ordered In0.25Al0.75Sb (R3m), (11-20) face, thickness t = 4.4 Å; r2SCAN meta-GGA; electron affinity 3.6 eV
NaO (Cmce), (110) surface, 10.7 Å film; WC; electron affinity 1.2 eV
CuAlSe2 (copper aluminum diselenide) (P42/m), (101) face, thickness t = 16.7 Å; r²SCAN+D3(BJ); electron affinity 3.6 eV
Br1 F3 K2 Pd1 (Amm2), (010) face, thickness t = 9.9 Å; DFT (PBEsol); electron affinity 3.9 eV
Lu1 Nb1 O6 Sr2 (P21/c), (010) face, thickness t = 11.6 Å; r2SCAN meta-GGA; electron affinity 2.4 eV
Li2SiO3 (Cmc21), (110) surface, 14.0 Å film; DFT (PBEsol); electron affinity 1.5 eV
F4 Li1 Mn1 (P21/c), (010) face, thickness t = 11.6 Å; r2SCAN meta-GGA; electron affinity 5.8 eV
diindium pentatelluride(II), two-dimensional (2D) nanosheet, layer count 3; MS-PBEl; electron affinity 4.1 eV
Bi1 Sb3 Se1 Te5 (Cm), two-dimensional (2D) nanosheet, 1L nanosheet; r²SCAN+D3(BJ) (remark: doubtful); electron affinity 4.2 eV
P1 Rb1 S3 (Immm), (110) face, thickness t = 16.1 Å; DFT (PBEsol); electron affinity 3.4 eV
O1 Sr2 Te1 (Cmcm), (110) face, thickness t = 12.2 Å; DFT-LDA; electron affinity 3.0 eV
LiAlSe2 (lithium aluminum selenide) (Pna21), (010) face, thickness t = 12.4 Å; DFT (PBEsol); electron affinity 3.3 eV